- PrErH₂Cl₄ (P-6m2), Er antisite on the Pr site: r²SCAN+rVV10 with HSE06 band edges (remark: Its formation energy is below zero at every Fermi level, so either the crystal takes up this defect in bulk, or a competing phase that would limit it isn't listed) number of unpaired spins in the +1 charge state (4f electrons not counted) 1, number of unpaired spins in the 0 charge state (4f electrons not counted) 0.00
- Tm6UO12 (R-3), Tm vacancy: r²SCAN with HSE06 band edges number of unpaired spins in the -2 charge state (4f electrons not counted) 1, number of unpaired spins in the -3 charge state (4f electrons not counted) 0.00
- Ca₂Ta₂O₇ (C2/m), substitutional Nd impurity at the Ca site: r²SCAN with HSE06 band edges number of unpaired spins in the +1 charge state (4f electrons not counted) 0.00, number of unpaired spins in the 0 charge state (4f electrons not counted) 1, number of unpaired spins in the -1 charge state (4f electrons not counted) 0.00
- RbSmO₂ (R-3m), Sm antisite on the Rb site: r²SCAN with HSE06 band edges (remark: further charges may be stable) number of unpaired spins in the +2 charge state (4f electrons not counted) 0.00, number of unpaired spins in the +1 charge state (4f electrons not counted) 1